Computed values

Ba₂Rh (C2/m) by r²SCAN+rVV10 => ΔEf -0.2 eV per atom
Ir₂Mg₈Ru (Immm) by DFT (r2SCAN) => electronic DOS at the Fermi energy 0.35 per eV per atom
CuPt₄Sb₃Y₂ (P-4m2) by DFT (r2SCAN) => Im ε_inter at ħω = 0.5 eV 63, Im ε_inter at ħω = 0.75 eV 46, Im ε_inter at ħω = 1 eV 22, Im ε_inter at ħω = 1.25 eV 18, Im ε_inter at ħω = 1.5 eV 17, Im ε_inter at ħω = 2 eV 12
C₉H₁₃Cl₃N₂O (P-1) by r²SCAN+rVV10 => NN H–N separation 1.04 Å, NN C–H separation 1.08 Å, NN C–O separation 1.27 Å, NN C–N separation 1.31 Å, closest C–C contact distance 1.37 Å, NN C–Cl separation 1.73 Å
F₆MgV (P-1) by r²SCAN+U => NN V–F separation 1.84 Å, NN Mg–F separation 1.97 Å
C₂GaSiTi₄ (P-6m2) by DFT (r2SCAN) => ⟨V_Bader⟩(Ti) 9.4 Å³, ⟨V_Bader⟩(Ga) 21.8 Å³, ⟨V_Bader⟩(Si) 20.8 Å³, ⟨V_Bader⟩(C) 12.9 Å³
Br₆K₂RbU (R3) by r²SCAN+U => VBM-referenced center of mass of the occupied U 5f partial DOS -0.05 eV, bromine 4p occupation number per atom 5.6, VBM-referenced center of mass of the occupied Br 4p partial DOS -3.17 eV
CaGaIrZn (C2/m) by DFT (r2SCAN) => Bader partial charge averaged over Ca sites 1.39 e, Bader partial charge averaged over Ir sites -1.43 e, Bader partial charge averaged over Zn sites -0.01 e, Bader partial charge averaged over Ga sites 0.05 e
Cr₃CuO₈ (C2/m) by r²SCAN + SOC => anisotropy constant K 0.053 MJ/m³, E_MCA 0.047 meV per magnetic atom, magnetization due to electron spin 0.24 T
K(H2SO4)(HSO4) (P21/c) by DFT (r2SCAN) => NN H–O separation 0.99 Å, NN S–O separation 1.43 Å, NN K–O separation 2.79 Å
InMg₂Rh₃ (Cmmm) by DFT (r2SCAN) => C44 90.7 GPa, C55 91.5 GPa, C66 57.8 GPa
MgZn2Cl6 (Ibam) by r²SCAN+rVV10 => E_above_hull 57 meV/atom, cohesive energy per atom 3.09 eV per atom, volumetric mass density 2.56 g/cm3
Mg4InGa5 (P4/mmm) by DFT (r2SCAN) => ρλ along the worst axis 10.9 ×10⁻¹⁶ Ω m²
Al₄CePu (F-43m) by DFT (r2SCAN) => bare intraband plasma frequency ħω_p 3.52 eV, lowest plasmon frequency 14.02 eV, plasmonic FOM (−Re ε/Im ε) at 633 nm 0.02, solar absorptance of an opaque sample 39 %, daylight transmission at 10 nm thickness 21 %, avg. Im ε_inter for λ from 800 to 2500 nm 52
LaO₃Rb₃ (Imma) by DFT (r2SCAN) => volume 24 Å³ per atom
In₇Ni₅Sc (Imm2) by DFT (r2SCAN) => NN Ni–In separation 2.59 Å, NN Sc–In separation 2.94 Å